First-principles data

According to r2SCAN, a substitutional bismuth impurity at the antimony site in Sc4Ge2Sb (space group No. 122) (1/4 substitution) has a lattice constant a of 8.476 Å, a lattice constant c of 8.321 Å, a mean distance from the doped site to its 8 nearest neighbours of 3.012 Å and a change in volume per atom of 0.621 %.